Calculated properties

1. GeHf₂O₆ (C2, monoclinic): HSE06 computed band gap 5.95 eV
2. ordered Sn₀.₂₅Ge₀.₃₇₅Si₀.₃₇₅ (P3m1, trigonal), at a pressure of 2 GPa: GFN1-xTB (tight binding) lowest optical phonon at the zone centre (negative if imaginary) 22.74 cm⁻¹
3. WSSe, freestanding sheet, biaxially strained in plane by +3.2%: PBE (remark: doubtful) electron affinity 3.88 eV
4. AsAlN2 (P3m1): PBEsol volume 13.7 Å³/atom